First-principles data

Compound	Symmetry	System	Theory	Remark	Result
orthorhombic Cu5Ga	Cmmm, #65	+2% isotropic strain within the (001) plane	DFT (PBEsol)	-	lowest optical phonon at the zone centre (negative if imaginary) 124.3 cm⁻¹
CsPbBr3	R-3c	+3% biaxial strain in the (0001) plane	DFT-LDA	doubtful: it relaxed to a cell whose proportions differ from the given one's by over 8%; without LO-TO splitting	highest zone-center phonon 160 cm⁻¹